[DFT-HSE06] AlN, diffusion of interstitial tin, path: the lowest for long-range travel within one plane, charge 0 (remark: depends on the cell's size; not checked against measurements): E_mig = 1.38 eV
[DFT-r2SCAN] orthorhombic ScSi (Cmcm, #63), complex of one Sc atom on an Si site and one Si vacancy (remark: this method missed its lab check on diffusion in compounds; uses lower magnetic states in which it wasn't relaxed): activation energy for migration along [100] = 3.31 eV, Qa (E_f + Em), stoichiometric crystal at 300 °C = 8.32 eV, migration barrier along b = 3.78 eV, Qb (formation plus migration), stoichiometric composition at 300 °C = 8.79 eV, activation energy for migration along [001] = 1.95 eV, c-axis diffusion activation energy Q, E_f + Em, stoichiometric composition at 300 °C = 6.97 eV
[RPBE on r2SCAN geometries] cubic WN (Pm-3m, #221), diffusion of interstitial aluminum (remark: not checked against measurements; a structure wasn't relaxed in its final electronic state): barrier to long-range 3D migration = 6.97 eV, dissolution energy of Al at the rate-limiting saddle point (reference: bulk aluminum) = 5.68 eV
[RPBE] Al3Ti (I4/mmm), Al on Ti's site paired with one Ti vacancy, D022 structure (remark: the same calculation in r2SCAN missed its lab check on diffusion in compounds): in-plane migration energy Em (⊥ c) = 3.01 eV, Q⊥c (formation plus migration), stoichiometric crystal at 300 °C = 5.44 eV, diffusion barrier within the basal plane with the lowest metastable state along the pathway as the energy zero = 2.84 eV, activation energy for migration along [001] = 3.98 eV, c-axis diffusion activation energy Q, E_f + Em, stoichiometric composition at 300 °C = 6.41 eV, migration barrier along the c axis relative to the lowest metastable state on the path = 3.82 eV
[DFT-r2SCAN] diffusion of the O vacancy along the (110) twin boundary in monoclinic ZrO2, charge +2 (remark: not checked against measurements; no finite-size charge correction; the two grains differ in potential): activation energy for migration along [001] = 0.79 eV, Em (in-plane, ⊥ [001]) = 0.88 eV, excess migration barrier over bulk for the easiest direction = 0.09 eV
[RPBE] diffusion of the Si self-interstitial along the coincidence interface of Si-terminated CoSi2(111) with Ru(0001), matched at 7:13 surface cells, rotated by 5.2°, Ru strained by 2% and 2% (remark: the same calculation in r2SCAN missed its lab check; an idealized interface; metastable, as the host can rebuild around the defect; the defect's lowest form includes an antisite, and might come apart): activation energy for migration along [-101] = 1.82 eV, activation energy for migration along [1-21] = 1.82 eV, excess migration barrier over bulk for the easiest direction = -0.79 eV, migration barrier in the easiest direction minus the bulk's, plus the segregation energy = -2.29 eV
[PBEsol on r2SCAN geometries] orthorhombic NiSi (Pnma, #62), silver diffusion by exchange with a vacancy, Ni-substitutional, in a pair with V_Ni, axes chosen so that c > a > b (remark: not checked against measurements; an upper bound; activation energies built on it missed their lab check): Em along [010] = 2.63 eV, upper bound on the migration barrier for three-dimensional diffusion = 2.67 eV, maximum saddle-point energy of the dopant-moving jumps, with the lowest dopant–vacancy pair as zero = 1.22 eV
[RPBE] orthorhombic RhSi (Pnma, #62), rhodium self-interstitial (remark: the same calculation in r2SCAN missed its lab check on diffusion in compounds; a lower path may exist): activation energy for migration along [100] = 1.81 eV, Qa (E_f + Em), stoichiometric crystal at 300 °C = 4.83 eV, activation energy for migration along [001] = 1.81 eV, c-axis diffusion activation energy Q, E_f + Em, stoichiometric composition at 300 °C = 4.83 eV
[PBEsol on r2SCAN geometries] RuAl (Pm-3m), Li migration by the vacancy mechanism, on Ru's site, paired with a vacancy of Ru (remark: not checked against measurements; an upper bound; activation energies built on it missed their lab check): barrier to long-range 3D migration = 2.41 eV, maximum saddle-point energy of the dopant-moving jumps, with the lowest dopant–vacancy pair as zero = 1.18 eV
[RPBE on r2SCAN geometries] TiAlN2 (I41/amd), Ru migration by the vacancy mechanism, an ordered alloy, on N's site, paired with a vacancy of N (remark: not checked against measurements; a lower path may be missing; activation energies built on it missed their lab check): barrier to long-range 3D migration = 3.32 eV, maximum saddle-point energy of the dopant-moving jumps, with the lowest dopant–vacancy pair as zero = 3.32 eV
[HSE06 on r2SCAN geometries] ZrB2 (P6/mmm), Cu migration by the vacancy mechanism, on Zr's site, paired with a vacancy of Zr (remark: not checked against measurements; an upper bound; a hybrid on so coarse a k-mesh is unreliable in a metal; activation energies built on it missed their lab check): Em in the (001) plane = 4.19 eV
[DFT-PBEsol] orthorhombic HfAl (Cmcm, #63), missing aluminum atom (remark: the same calculation in r2SCAN missed its lab check on diffusion in compounds; a lower path may exist): migration barrier along b = 5.21 eV, Qb (formation plus migration), stoichiometric composition at 300 °C = 7.44 eV
[DFT-r2SCAN] diffusion of the Mo self-interstitial along the coincidence interface of tetragonal MoSi2(110) with Ti(0001), 4:9 interface supercell, azimuthal rotation 0.1°, misfit strain of 2.8% and 2.5% taken up by Ti (remark: this method missed its lab check; an idealized interface; metastable, as the host can rebuild around the defect): activation energy for migration along [-111] = 0.80 eV, Em (in-plane, ⊥ [-111]) = 0.80 eV, excess migration barrier over bulk for the easiest direction = -0.58 eV, migration barrier in the easiest direction minus the bulk's, plus the segregation energy = -6.20 eV
[optB86b-vdW on r2SCAN geometries] TaC (Fm-3m), Ta migration by the vacancy mechanism, self-diffusion (remark: not checked against measurements; activation energies built on it missed their lab check): barrier to long-range 3D migration = 5.51 eV
[RPBE on r2SCAN geometries] hexagonal TaSi2 (P6_222, #180), diffusion of interstitial silver (remark: not checked against measurements): barrier to long-range 3D migration = 0.70 eV, dissolution energy of Ag at the rate-limiting saddle point (reference: bulk silver) = 6.13 eV
[RPBE on r2SCAN geometries] hexagonal WC (P-6m2, #187), diffusion of interstitial cobalt (remark: not checked against measurements): Em in the (001) plane = 3.06 eV, upper bound on the migration barrier for three-dimensional diffusion = 5.28 eV, dissolution energy of Co at the rate-limiting saddle point (reference: bulk cobalt) = 8.62 eV